DFT results

| Crystal | Case | Theory | Remark | Result |
|---|---|---|---|---|
| heavily phosphorus-doped 4H-SiC (P6_3mc) with 0.781% carbon-site substitution (3.8×10²⁰ cm⁻³) | charge-neutral periodic doping, quasicubic site bonded to 4 silicon atoms, cell fixed to the undoped r2SCAN lattice, dopant site symmetry 3m, no spin-orbit interaction | r²SCAN | not checked against measurements; another form is close in energy, and other methods may prefer it | unfolded spectral weight at the Fermi level 70 %; site-projected band weight on P (Fermi surface) 2.2 %; projected weight of the undoped band on the atom to be replaced, at the Fermi surface 0.4 % |
| c-Si (Fd-3m) at a substitutional Tl doping level of 7.7×10²⁰ cm⁻³ (atomic fraction 1.56%) | regularly spaced neutral dopants, constrained to the pristine r2SCAN cell, no SO coupling | r²SCAN | not checked against measurements | unfolded spectral weight at the Fermi level 66 %; site-projected band weight on Tl (Fermi surface) 12 %; projected weight of the undoped band on the atom to be replaced, at the Fermi surface 1.6 % |
| bulk InP (F-43m) in which Ge substitutes for 6.25% of the P (N_Ge = 1.2×10²¹ cm⁻³) | neutral dopants in a periodic supercell, lattice constants fixed at the undoped r2SCAN+rVV10 values, without SOC | HSE06 on r2SCAN geometries | not checked against measurements | unfolded spectral weight at the Fermi level 63 %; site-projected band weight on Ge (Fermi surface) 16 %; projected weight of the undoped band on the atom to be replaced, at the Fermi surface 4.6 % |
| SnO2:Ta (P42/mnm, 6.25% of the Sn sublattice, [Ta] = 1.7×10²¹ cm⁻³) | regularly spaced neutral dopants, constrained to the pristine r2SCAN cell, no SO coupling | r²SCAN | not checked against measurements | unfolded spectral weight at the Fermi level 50 %; site-projected band weight on Ta (Fermi surface) 18 %; projected weight of the undoped band on the atom to be replaced, at the Fermi surface 3.2 % |
| bulk SiGe (F-43m) in which In substitutes for 6.25% of the Si (N_In = 1.5×10²¹ cm⁻³) | ordered alloy, periodically repeated neutral dopants, lattice constants fixed at the undoped r2SCAN values, no SOC | TASK on r2SCAN geometries | not checked against measurements | unfolded spectral weight at the Fermi level 68 %; site-projected band weight on In (Fermi surface) 9.6 %; projected weight of the undoped band on the atom to be replaced, at the Fermi surface 2.5 % |
| c-Si (Fd-3m) containing 1.5×10²¹ Te atoms per cm³ on lattice sites (3.12 at.%) | regularly spaced neutral dopants, constrained to the pristine r2SCAN cell, no SO coupling | LAK on r2SCAN geometries | not checked against measurements | unfolded spectral weight at the Fermi level 61 %; site-projected band weight on Te (Fermi surface) 15 %; projected weight of the undoped band on the atom to be replaced, at the Fermi surface 3.1 % |
| 2H-stacked MoSe2 (P63/mmc) in which rhenium substitutes for 3.12% of the molybdenum atoms (impurity density 5.0×10²⁰ cm⁻³) | layered bulk crystal, periodic neutral dopants, pristine r2SCAN+rVV10 cell, no SOC | LAK on r2SCAN+rVV10 geometries | not checked against measurements | unfolded spectral weight at the Fermi level 84 %; site-projected band weight on Re (Fermi surface) 6.8 %; projected weight of the undoped band on the atom to be replaced, at the Fermi surface 2.4 % |